First-principles data

SevenNet-l3i5 (machine-learned potential) gives TiIr3O8 (C2/m) (uniaxial strain ε = +2.4% along [010]) a cell volume per atom of 11 Å³/atom.
DFT-PBEsol predicts that Mn6RuPtN2 (P4/mmm) (+0.75% isotropic strain within the (001) plane) (remark: doubtful) has a cell volume per atom of 11 Å³/atom.
DFT (LDA) predicts that SnSi5C6 (P3m1) has a directionally averaged hole effective mass (harmonic mean) of 0.618 mₑ.
DFT (LDA) predicts that cubic barium titanate (Pm-3m) (+1% isotropic strain within the (001) plane) has a strain energy Es of 2.734 meV atom⁻¹ and an avg. in-plane stress (+ = tension) of 3.636 GPa.